DFT results

We ran SCAN on Zr4SiGe3Te2Se2 [Fmm2] (remark: doubtful: it includes the strain energy of another functional's geometry) and found that its E_f is -1.00 eV atom⁻¹. We ran r2SCAN+D3(BJ) on Hf2NbTe2 [I4/mmm] and found that its electronic DOS in a window of about ±0.2 eV centered on the Fermi energy is 0.444 states/eV per atom. We ran MS2 on ScIn2N3 [P-3m1] (-1.5% equibiaxial strain in (0001)) and found that its E_strain is 7.862 meV per atom and its mean in-plane stress σ∥ (positive = tensile) is -6.382 GPa. When Ru5Pt [P-6m2] is calculated with MACE-MPA-0 (machine-learned potential) (remark: without LO-TO splitting), the maximum zone-center phonon frequency (no LO-TO splitting) is 221 cm⁻¹. We ran LAK on MgPt2In [I4/mmm] (remark: doubtful: it includes the strain energy of another functional's geometry) and found that its E_f is -0.72 eV atom⁻¹. We ran PBEsol on MgHgZn2Te3Se [Cm] (remark: doubtful) and found that its total (electronic + ionic) dielectric constant is 12.7. When Pd2InCu3 [P4/mmm] (lattice parameters set to Pd2AgCu3 values) is calculated with PBEsol, the c-axis resistivity–mean free path product is 9.631 10⁻¹⁶ Ω m². When Fe2PtPd [P4/mmm] is calculated with SevenNet-l3i5 (machine-learned potential), the E_f is -0.19 eV atom⁻¹. We ran HSE06 on La3SbTe2 [Immm] and found that its theoretical VBM–CBM gap is 0.00 eV. When Ag2HgSnS2Te2 [C2] is calculated with PBEsol, the Hill shear modulus is 13.93 GPa, the modulus of elasticity (Hill average) is 38.15 GPa, the highest zone-center phonon frequency of the computed cell is 308.6 cm⁻¹, the Hill-averaged Poisson ratio is 0.369, the polycrystalline longitudinal sound velocity is 3.250 km/s and the polycrystalline transverse sound velocity is 1.481 km/s. We ran HSE12s on RhCu5 [Cmmm] and found that its theoretical VBM–CBM gap is 0.00 eV. When SnZrSSe3 [P3m1] is calculated with rVV10, the lowest ω_opt(Γ) (< 0 if imaginary) is 24.77 cm⁻¹. When RbSbTe2 [R-3m] is calculated with r2SCAN (remark: doubtful), the harmonic average of the effective mass of holes over crystal directions is 0.966 m0. When CaBi2S3O [Cm] is calculated with r2SCAN, the direction-averaged optical dielectric constant is 6.773 and the n_avg (long-wavelength limit, mean over directions) is 2.603. When HfZr2TiO8 [P-42m] (-1% equibiaxial strain in (100)) is calculated with PBEsol, the average volume per atom is 10.6 Å³ per atom. When Fr2KBiH2F4 [I4/mmm] is calculated with r2SCAN+D4, the total (electronic + ionic) dielectric constant is 21.5. When Lu3BiSb2O6 [C2/m] is calculated with PBEsol, the bulk elastic modulus is 121 GPa. We ran r2SCAN+rVV10 on Si5C4Ge [I-4] (remark: doubtful) and found that its effective mass of electrons is 0.25 m0. When Ba2LaTaO6 [R-3] is calculated with HSE06, the theoretical VBM–CBM gap is 5.19 eV. We ran r2SCAN on TaNbB4 [Pmmm] (1 + 1 superlattice) and found that its ρ is 9.569 g/cc, its mean nearest-neighbor separation is 2.001 angstrom, its lattice parameter along the a axis is 3.099 angstrom, its unit-cell edge length b is 3.315 angstrom, its length of lattice vector c is 5.356 angstrom and its average nearest-neighbor distance around Ta (CN = 12) is 2.436 angstrom. We ran PBEsol on Sc2SiO5 [Cmc21] and found that its E_f is -3.28 eV atom⁻¹. When Mo3Ge4Si2 [C222] is calculated with r2SCAN, the average volume per atom is 14.4 Å³ per atom. When La2Ag2O5 [C2/m] (at 2 GPa) is calculated with HSE12s, the theoretical VBM–CBM gap is 0.00 eV. When A15 Mo3Sn [Pm-3n] (-2% equibiaxial strain in (001)) is calculated with TM, the average volume per atom is 16.0 Å³ per atom.